Calculated properties

1. ordered Cd0.25Zn0.75O (Amm2), (001) biaxial strain, ε = -1%: GGA-PBE lattice parameter a 3.313 Å, b 6.681 Å, lattice parameter c 9.698 Å, density 5.764 g/cm^3, mean nearest-neighbour distance 2.023 Å, shortest Zn–neighbor distance in the first coordination shell 1.970 Å
2. Zr5Ge3 (P6_3/mcm), uniaxial strain ε = +2% along [0001]: GGA-PBEsol lattice parameter a 7.992 Å, lattice parameter c 5.663 Å, density 7.146 g/cm^3, mean nearest-neighbour distance 2.758 Å, shortest Ge–neighbor distance in the first coordination shell 2.733 Å, d_max from Ge to its first coordination shell 3.342 Å; vs measured: unstrained Zr5Ge3 (D8_8, P63/mcm): a = 7.99, c = 5.59 Å; unstrained Zr5Ge3 (Mn5Si3 type, P63/mcm): density = 7.29 g/cm³ (x-ray density)
3. Ti2CO2 (I-4m2), pressurized to 3 GPa: GGA-PBEsol lattice parameter a 3.258 Å, lattice parameter c 11.19 Å, density 3.907 g/cm^3, mean nearest-neighbour distance 1.870 Å, shortest C–neighbor distance in the first coordination shell 2.026 Å, d_max from C to its first coordination shell 2.026 Å
4. PdPtTi2Si2 (Pmn2_1), (100) biaxial strain, ε = +3%: r²SCAN lattice parameter a 3.676 Å, b 6.534 Å, lattice parameter c 7.587 Å, density 8.263 g/cm^3, mean nearest-neighbour distance 2.506 Å, shortest Si–neighbor distance in the first coordination shell 2.430 Å